DFT results

When the recoil ejection of Si(NH2) from the surface of rearranged a-Si3N4 slab with NH2 and NH species (Si(NH2) launched outward along the surface normal with 15.18 eV, all its atoms at one velocity, 3 Si-N surface bonds, Si 2.25 Å below the highest atom, 1.16 nm² cell at 0 K, single run, the outgoing fragment being the kicked atoms with any ligands still hanging on, minus any that broke away) is calculated with r2SCAN molecular dynamics (remark: a learned potential made the glass), the height gained by the departing fragment at t = 6.63 fs is 0.52 Å, the height gained by the departing fragment at t = 14.79 fs is 1.06 Å, the height gained by the departing fragment at t = 24.56 fs is 1.51 Å, the height gained by the departing fragment at t = 43.01 fs is 2.02 Å, the height gained by the departing fragment at t = 70.24 fs is 2.52 Å and the height gained by the departing fragment at t = 97.23 fs is 3.02 Å.
We ran r2SCAN molecular dynamics on the recoil ejection of AlF from the surface of fluorinated α-Al2O3(0001), with 15.3 bridging F per nm², then modified (O replaced by 2 F: 2.9 per nm²) (AlF launched outward along the surface normal with 6.767 eV, all its atoms at one velocity, 5 Al-F surface bonds, Al 1.35 Å below the highest atom, 1.37 nm² cell at 0 K, single run, the outgoing fragment being the kicked atoms with any ligands still hanging on, minus any that broke away) (remark: may be off, as the trajectory didn't conserve energy well) and found that its height gained by the departing fragment at t = 9.86 fs is 0.51 Å, its height gained by the departing fragment at t = 23.16 fs is 1.08 Å, its height gained by the departing fragment at t = 38.45 fs is 1.52 Å, its height gained by the departing fragment at t = 65.38 fs is 2.05 Å, its height gained by the departing fragment at t = 101.28 fs is 2.52 Å and its height gained by the departing fragment at t = 128.28 fs is 3.00 Å.
We ran r2SCAN molecular dynamics on the recoil ejection of SiCl3 from the surface of initially clean Si(100)-p(2×2) (asymmetric dimers) with 13.5 Cl/nm² added (kick along the outward normal to the group SiCl3 as a whole, which has 1 Si-Si bond to the surface and whose Si lies 1.88 Å below the highest atom, 1.18 nm² cell at 0 K, one trajectory after a recoil of 3.445 eV, the departing fragment being the kicked atoms with any ligands that hung on them, less any that have broken away) (remark: may be off, as the trajectory didn't conserve energy well) and found that its height gained by the departing fragment at t = 23.68 fs is 0.51 Å, its height gained by the departing fragment at t = 51.5 fs is 1.04 Å, its height gained by the departing fragment at t = 83.3 fs is 1.53 Å, its height gained by the departing fragment at t = 131 fs is 2.02 Å, its height gained by the departing fragment at t = 270.11 fs is 2.50 Å and its height gained by the departing fragment at t = 373.45 fs is 3.01 Å.
We ran r2SCAN molecular dynamics on the recoil ejection of HfF from the surface of initially bare amorphous HfO2, then modified (O replaced by 2 F: 0.8 per nm²) (kick along the outward normal to the group HfF as a whole with ligands that it shared with its neighbours, which has 5 Hf-O and 1 F-Hf bonds to the surface and whose Hf lies 1.08 Å below the highest atom, 1.19 nm² cell at 0 K, one trajectory after a recoil of 20.49 eV, the departing fragment being the kicked atoms with any ligands that hung on them, less any that have broken away) (remark: a learned potential made the glass) and found that its height gained by the departing fragment at t = 13.28 fs is 0.58 Å, its height gained by the departing fragment at t = 24.21 fs is 1.02 Å, its height gained by the departing fragment at t = 37.84 fs is 1.53 Å, its height gained by the departing fragment at t = 51.91 fs is 2.02 Å, its height gained by the departing fragment at t = 67.86 fs is 2.52 Å and its height gained by the departing fragment at t = 85.69 fs is 3.02 Å.
When the recoil ejection of Ga(OH2) from the surface of HCl-modified a-InGaZnO4 (12.0 HCl per nm² added to the bare surface) (Ga(OH2) launched outward along the surface normal with 20.41 eV, all its atoms at one velocity, 4 Ga-O surface bonds, Ga 6.90 Å below the highest atom, 1.16 nm² cell at 0 K, single run, the outgoing fragment being the kicked atoms with any ligands still hanging on, minus any that broke away) is calculated with r2SCAN molecular dynamics (remark: may be off, as the trajectory didn't conserve energy well; a learned potential made the glass), the height gained by the departing fragment at t = 194.66 fs is 6.50 Å, the height gained by the departing fragment at t = 209.63 fs is 7.00 Å, the height gained by the departing fragment at t = 227.03 fs is 7.52 Å, the height gained by the departing fragment at t = 244.05 fs is 8.01 Å and the height gained by the departing fragment at t = 261.06 fs is 8.56 Å.